Computed values

compound & space group & system & theory & remark & result \\
\hline
SnCdTlKTe$_4$ & I222, no. 23 & (010) slab, film 12.6 angstroms in thickness & HISS & - & calculated smallest direct gap 2.281 eV \\
CuCo$_3$NbTa & R3m, no. 160 & Ti at the Ta position (TiTa), substituted fraction x = 1/4 & r2SCAN & - & substitution energy -0.28 eV \\
BiCu$_2$KCl$_6$ & R$\bar{3}$, no. 148 & neutral Bi vacancy (VBi), cell size N$_{atoms}$ = 40 & DD-PBE0 & - & calculated widest gap near the Fermi level 2.131 eV; net spin moment of the cell 3 μB; largest spin moment on one atom 0.362 μB \\
UMoC2 & Pnma & (001) surface, 11.0 Å film & rVV10 & - & work function 4.93 eV \\
Fe$_5$Mn$_3$ & R$\bar{3}$m, no. 166 & - & PBEsol & not the ground state; doubtful & lowest optical phonon at the zone centre (negative if imaginary) 80.59 cm⁻¹ \\
InCuAgAu & P3m1, no. 156 & (11$\bar{2}$0) slab, film 4.5 angstroms in thickness & HSE06 & - & work function 4.56 eV \\
CrB4 & Immm & - & HSE06 & - & density of states within about 0.4 eV of the Fermi level 0.087 states/eV per atom \\
KMnCl$_3$ (potassium manganese trichloride) & P4/mbm, no. 127 & (101) slab, film 8.1 angstroms in thickness & PBEsol & not the ground state & ionization potential 6.19 eV \\
AuPdSrAs$_2$ & P4/nmm, no. 129 & (100) slab, film 8.9 angstroms in thickness & vdW-DF3-opt1 & - & work function 4.23 eV \\
BaPdAg2 & R-3m & (11-20) surface, 9.3 Å film & PBEsol & - & work function 3.50 eV \\
BiLi$_{12}$Sb$_3$ & Imm2, no. 44 & - & PBEsol & - & hole mass (harmonic mean over directions) 0.379 m_e; energy of mixing from Li3Bi and Li3Sb in the P63/mmc structure 0.824 meV/atom \\
Ga$_2$BP$_3$ & Cm, no. 8 & (010) slab, film 5.4 angstroms in thickness & HISS & - & ionization potential 5.92 eV \\